DFT results

HSE06 (partly with r2SCAN force constants) + T-matrix and Boltzmann transport gives O on As's site in zinc-blende GaAs (space group F-43m) (charge +1, no free-carrier scattering, 1e20 defects/cm³) (remark: the same calculation in r2SCAN missed its lab check on dopants that give free carriers) a lattice thermal conductivity at 300 K (with only the defect's mass change) of 39.5 W/(m K). harmonic transition-state theory on rev-vdW-DF2 predicts that the bond-breaking step that turns adsorbed AlI3 into adsorbed AlI2 plus iodine adatom on Al/Co-terminated CoAl(110) (remark: this method missed its lab check on barriers; an adsorbate has partly split; it probably has a faster way to split) has a log10 of the forward rate constant in s⁻¹ (200 °C) of 11.1, a log10 of the forward rate constant in s⁻¹ (300 °C) of 11.3 and a log10 of the forward rate constant in s⁻¹ (400 °C) of 11.5. PBEsol predicts that antipolar orthorhombic (Pbca) Hf0.5Zr0.5O2 with Cd on 3.12% of the cation sites and compensating vacancies on 1.56% of the O sites (stress-free, one quasi-random Zr16Hf15CdO63 cell) (remark: not checked against measurements) has a shortest edge of the pseudocubic cell of 5.008 Å, a middle edge of the pseudocubic cell of 5.079 Å and a longest edge of the pseudocubic cell of 5.237 Å. RPBE//rev-vdW-DF2 predicts that O2* → 2 O* on Al/Ir-terminated IrAl(110) (remark: it probably has a faster way to split; the saddle is mainly another motion than the bond's breaking) has an activation barrier from the adsorbed reactant of 0.06 eV and an energy of the transition state relative to the gas-phase reactant of -0.46 eV. LAK + Boltzmann transport with a constant mean free path gives Cu2 La1 Si2 (space group No. 139) (structure optimized with r2SCAN) (remark: the same calculation in r2SCAN missed its lab check) an apparent carrier density from the size of the mean Hall coefficient at 295 K of 1.86 ×10²² cm⁻³ and a Hall mobility at 295 K per nm of mean free path of 2.16 cm²/(V s). HSE06 + one-dimensional multiphonon theory predicts that aluminum-site iridium (IrAl) in α-aluminium oxide (space group No. 167) (spin magnetic moments of 1 and 0 μB in charge states -3 and -4, respectively) (remark: one charge is never the lowest (negative U); an unsure charge correction; one vibration describes it poorly; the repulsion is overstated; such values missed their lab check badly, and real capture can be far faster) has a direct multiphonon capture cross-section at 300 K (electron capture at charge -3) of 9.9e-19 cm², a direct multiphonon capture cross-section at 150 K (electron capture at charge -3) of 2.8e-20 cm², a direct multiphonon capture cross-section at 450 K (electron capture at charge -3) of 4.8e-18 cm², a direct multiphonon capture coefficient at 300 K (electron capture at charge -3) of 1.9e-11 cm³/s and an activation energy of the capture cross-section near 300 K (electron capture at charge -3) of 0.11 eV. CCSD(T)//ωB97X-D3(BJ) predicts that the formation of the CH⁺/H⁻ ion pair in electron collisions with free CH2 molecules (remark: not checked against measurements) has a thermochemical threshold energy at 0 K of 14.15 eV. scalar-relativistic r2SCAN gives the krypton–strontium neutral-atom pair in isolation (lowest state found, V(r)/(Z_1Z_2e²/4πε_0r)) (remark: not checked against measurements) a screening function (2.2 Å apart) of 0.000400, a screening function (2.4 Å apart) of 0.000228, a screening function (2.6 Å apart) of 0.000134, a screening function (2.8 Å apart) of 8.33e-05, a screening function (3 Å apart) of 5.52e-05 and a screening function (3.25 Å apart) of 3.59e-05. HISS gives substitutional N at the O site in amorphous In2O3 (O site, d(O–In) = 2.15, 2.17, 2.20, 2.33 Å in the pristine structure) (remark: a learned potential made the glass; not checked against measurements, and a related check on crystals missed; one site in one model) a reaction energy of filling the O vacancy (negative if favourable) (from ½N2, charge 0 when empty and -1 when filled, Fermi level at the conduction band minimum) of 0.49 eV and a reaction energy of filling the O vacancy (negative if favourable) (from ½N2, charge +2 when empty and -1 when filled, Fermi level at the conduction band minimum) of 0.31 eV. scalar-relativistic Hartree-Fock predicts that the rubidium–bismuth neutral-atom pair in isolation (b = 0 trajectory on the lowest electronic state found, as a function of relative translational energy) (remark: not checked against measurements) has a distance of closest approach (at 300 eV) of 0.996 Å, a distance of closest approach (at 1000 eV) of 0.735 Å and a distance of closest approach (at 3000 eV) of 0.531 Å. transition-state theory on rev-vdW-DF2//r2SCAN+rVV10 (no better than guessing on published processes) predicts that the initial uptake of MoOCl4 after the inhibitor aniline (100 Pa; a full layer wherever it stays) on bare Mo(110) vs. a-SiO2 (4.1 OH/nm²) (p_precursor = 10 Pa) (remark: this method missed its lab check on sticking probabilities; first steps on ideal surfaces, not a film's selectivity; one patch of a glass that a learned potential made; the limits are for a further step that takes 1 s or no time; the slab has a lower form; this approach missed its lab check on selectivity; uptake on Mo(110) may be too high) has a lower limit of log10 of the uptake rate on Mo(110) over that on SiO2 (400 °C) of -2.1, a lower limit of log10 of the uptake rate on Mo(110) over that on SiO2 (550 °C) of -4.0, a upper limit of log10 of the uptake rate on Mo(110) over that on SiO2 (400 °C) of 2.9 and a upper limit of log10 of the uptake rate on Mo(110) over that on SiO2 (550 °C) of 3.2. RPBE//rev-vdW-DF2 gives the reaction Ti(CH3)Cl3(g) + 13/2 [AlH(CH3)2]2(g) → Al3Ti(s) + 7 Al(CH3)3(g) + 3 Al(CH3)2Cl(g) + 13/2 H2(g) (remark: this method missed its lab check, putting depositions too far uphill) an electronic reaction energy of 1.98 eV, a reaction free energy with each gas at 1 bar (200 °C) of -4.55 eV, a reaction free energy with each gas at 1 bar (300 °C) of -5.81 eV and a reaction free energy with each gas at 1 bar (400 °C) of -7.06 eV. HSE06 on r2SCAN geometries predicts that an H atom (of a hydroxyl; nearest O at 0.999 and 1.54 Å; its O has Zn at 2.05 Å (which has 4 O), Zn at 2.06 Å (5 O), In at 2.18 Å (6 O)) at interstitial H (charge -1; as a hydroxyl; nearest metals Zn at 2.4 Å, Zn at 2.5 Å, Zn at 2.5 Å, Ga at 2.7 Å and In at 2.8 Å) in amorphous 5:1:6 indium-gallium-zinc oxide (remark: such values missed their lab check, which had only other elements; a learned potential made the glass; it may ionize in a larger cell; metals trap two of the electrons, and in HSE06 such forms are almost never as stable as charge +1; includes a lasting rearrangement of the glass) has a quadrupole coupling C_Q of ²H of 0.191 MHz and a field-gradient asymmetry η of 0.06. detailed balance with unit sticking on r2SCAN+rVV10//rev-vdW-DF2 gives CF4 adsorbed on the Mo(110) surface (remark: the same calculation in rev-vdW-DF2 missed its lab check on binding energies) a log10 of the desorption rate constant in s⁻¹ (200 °C) of 12.9, a log10 of the desorption rate constant in s⁻¹ (300 °C) of 13.1 and a log10 of the desorption rate constant in s⁻¹ (400 °C) of 13.2. RPBE gives a coherent epitaxial Zn film on Ag(110) (remark: the same calculation in r2SCAN+rVV10 missed its lab check on wetting; two layers have merged into one denser, buckled layer) an energy per atom to add monolayer 2 from the unstrained bulk metal of 0.09 eV and an energy per atom to add monolayer 3 from the unstrained bulk metal of -0.16 eV. PBEsol gives Sb-doped polar orthorhombic Hf0.5Zr0.5O2 (Pca2₁) with Sb on 18.8% of cation sites and charge-compensating vacancies on 4.69% of O sites (zero external stress, random alloy modelled by one Hf13Zr13Sb6O61 SQS) (remark: not checked against measurements) a lattice constant a of 5.316 Å, a lattice constant b of 5.080 Å and a lattice constant c of 5.116 Å. transition-state theory on r2SCAN+rVV10 predicts that the reaction [C4H9S]* + Hf(NMe2)4 → NMe2* + [C4H9S]Hf(NMe2)3 (Hf(NMe2)4 = tetrakis(dimethylamido)hafnium) at a full inhibitor layer of butanethiol (bound by BuSH → C4H9S* + ½ H2; 5.6 per nm²) on bare TiN(100) (1.78 nm² cell, gas at 10 Pa) (remark: not checked against measurements; from a constrained structure, not a true saddle; its electronic state is in doubt; the reference layer relaxed to a lower form; with estimated vibrations) has a log10 of the prefactor of the reaction from the adsorbed state in s⁻¹ (250 °C) of 7.8 and a log10 of the rate constant of the reaction from the adsorbed state in s⁻¹ (250 °C) of -55.3. ωB97X-D3(BJ) predicts that gaseous TiCl3(OMe)⁻ (doublet, anion of: trichloro(methoxo)titanium) has a Hirshfeld charge on the Ti atom of 0.32 e, a least positive Hirshfeld charge on one Cl atom of -0.36 e, a most positive Hirshfeld charge on one Cl atom of -0.34 e, a Hirshfeld charge on the methoxo ligand of -0.28 e, a Hirshfeld spin population on the Ti atom of 0.90 and a lowest Hirshfeld spin population on one Cl atom of 0.01. r2SCAN ΔSCF on r2SCAN+rVV10 geometries predicts that an F atom (bonded to Al of the surface) of reacted HF (split into F (on Al) and H (on N)) on AlN(10-10) (clean surface) (surface concentration Γ = 1.08 nm⁻²) (remark: its lab check passed, but had no case like this; other products may be lower) has a core-level F 1s binding energy (from the vacuum level of the adsorbate-free surface, calibrated to one measured line) of 689.25 eV. rev-vdW-DF2 predicts that P_Si in NiSi(010) (Ni/Si-terminated, site depth 5.0 Å) (crystal axes b, a, c in order of increasing length) has a height of P above the clean surface's top atoms of -4.99 Å, a displacement of P from the lattice site of 0.03 Å, a distance from P to the nearest Ni of 2.22 Å, a distance from P to the nearest Si of 2.69 Å, a Bader charge of P of -0.23 e and a largest displacement of a host atom of 0.06 Å. r2SCAN+rVV10 predicts that Sr-doped polar orthorhombic ZrO2 (Pca2₁) with Sr on 3.12% of cation sites and charge-compensating vacancies on 1.56% of O sites ((111) thin film, in-plane biaxial strain 0%, one Zr31SrO63 quasirandom supercell, homogeneous ferroelectric switching along the Pbcm path in which O²⁻ penetrates the cation planes) has a mean travel of the anions relative to the cations of 0.694 Å and an effective charge of an anion over its travel of -2.01 e. RPA@PBEsol//r2SCAN+rVV10 gives HF adsorbed on β-Si3N4(0001) with 6.0 OH and 6.0 NH per nm² (coverage 0.67 per nm², intact) (remark: not checked against measurements; the surface is metastable, as it has a lower form) an adsorption energy (negative if bound) of -0.40 eV. rev-vdW-DF2//r2SCAN+rVV10 gives the reaction O-H* + Hf(MeCp)2Me(OMe) → O-Hf(MeCp)2Me* + MeOH (Hf(MeCp)2Me(OMe) = methoxo(methyl)bis(methylcyclopentadienyl)hafnium) at a full inhibitor layer of (dimethylamino)trimethylsilane (bound by SiMe3(NMe2) + H* → SiC3H9* + C2H7N; 2.8 per nm²), less one molecule per cell, on a-SiO2 (4.1 OH/nm²) (supercell area of 1.45 nm²) (remark: not checked against measurements; one patch of a glass that a learned potential made; the separated products may be too high; the slab has a lower form) a reaction energy (from the separated reactants to the separated products) of 0.44 eV. LC-ωPBE-D3(BJ)/SMD//B3LYP-D4 predicts that aqueous Si-N bond scission in Si(NH2)2(OH)-NHSiH3 (a cluster representing silicon nitride) by H3PO4 in the presence of H3O⁺ (3 additional explicit water molecules, 1 M preassociated etchant, associative pathway) (remark: this method missed its lab check; probably overstates the barrier, as another protonated group would leave first; ωB97M-V's Si-N barriers are far below those from measured etch rates) has a Gibbs energy barrier at 25 °C (largest rise from the reactants or any minimum reached first) of 53.7 kJ/mol and a log10 of the Eyring rate per bond in s⁻¹ (25 °C, 1 mol/L of preassociated etchant) of 3.4. harmonic transition-state theory on r2SCAN+rVV10//rev-vdW-DF2 gives the reaction Ru(PF2)2(PF3)* → Ru(PF2)2* + PF3* on Ru(0001) (remark: the same calculation in rev-vdW-DF2 missed its lab check on barriers; a ligand is bound by another atom than usual) a log10 of the forward rate constant in s⁻¹ (200 °C) of 7.2, a log10 of the forward rate constant in s⁻¹ (300 °C) of 8.2 and a log10 of the forward rate constant in s⁻¹ (400 °C) of 8.9. r2SCAN+rVV10 predicts that polar orthorhombic Hf0.5Zr0.5O2 with Ge substituting for 6.25% of the cations ((111)-oriented film at 0% epitaxial strain, biaxial, one Hf15Zr15Ge2O64 special quasirandom structure, uniform switching in which polar layers become spacers and vice versa) (remark: not checked against measurements; another path to the same state is lower) has a switching barrier of 51.2 meV per formula unit. r2SCAN predicts that the fluorine–vacancy complex (FO–VO) in baddeleyite-type hafnium dioxide (defect charge -1, O sites with CN = 4 (host O–Hf 2.14–2.25 Å) and CN = 3 (host O–Hf 2.04–2.14 Å)) has a Bader charge of Hf (one atom 1.2 Å from the defect's centre) of 1.72 e, a Bader charge of O (one atom 2.0 Å from the defect's centre) of -1.36 e, a Bader charge of O (one atom 2.1 Å from the defect's centre) of -1.30 e, a Bader charge of Hf (one atom 2.4 Å from the defect's centre) of 2.14 e, a Bader charge of Hf (one atom 2.6 Å from the defect's centre) of 2.25 e and a Bader charge of O (one atom 2.9 Å from the defect's centre) of -1.36 e. r2SCAN gives an O atom (bonded to 1 Ga and 2 Zn; to 1 Ga and 3 Zn without the defect; 1.42 Å from the defect) at an O vacancy (charge +2; the missing O was bonded to 1 Ga and 3 Zn; nearest metals Ga at 2.1 Å, Zn at 2.4 Å, Zn at 2.4 Å, Zn at 2.6 Å and Zn at 2.9 Å) in amorphous 1:3:6 indium-gallium-zinc oxide (remark: such values missed their lab check; a learned potential made the glass; includes a lasting rearrangement of the glass) a quadrupole coupling C_Q of ¹⁷O of 4.61 MHz and a field-gradient asymmetry η of 0.27. harmonic transition-state theory on rev-vdW-DF2 predicts that the dissociation of CCN* into CN* and C* on Ni-terminated δ-Ni2Si(100) (lattice parameters b < a < c) (remark: this method missed its lab check on barriers) has a log10 of the forward rate constant in s⁻¹ (200 °C) of 2.5, a log10 of the forward rate constant in s⁻¹ (300 °C) of 4.3, a log10 of the forward rate constant in s⁻¹ (400 °C) of 5.7 and a log10 of the backward rate constant in s⁻¹ (300 °C, per site at unit coverages) of 2.1. r2SCAN-D4//ωB97X-D3(BJ) predicts that gaseous IrCl4⁻ (triplet, anion of: iridium tetrachloride) (remark: the singlet is spin-contaminated, so the true gap is probably about twice this) has an electronic energy of the singlet relative to the triplet of 0.23 eV. r2SCAN on r2SCAN+rVV10 geometries predicts that a surface Ru atom (bonded to 6 Al and 4 Ru, and to N of the adsorbate; 0.1 Å above the adsorbate-free surface's top heavy atom; one of 2 alike) beside adsorbed atomic N on RuAl(110) (clean surface) (surface concentration Γ = 1.00 nm⁻²) has a Bader charge of Ru (ground state) of -1.01 e and a Bader charge of Ru (with the core hole, counting its charge) of -1.00 e. PBE0-D3(BJ)//ωB97X-D3(BJ) predicts that the gas-phase ion-pair formation e⁻ + Hf(OEt)4 → Hf(OEt)3⁺ + OEt⁻ + e⁻ (remark: not checked against measurements) has a thermochemical threshold energy at 0 K of 9.20 eV.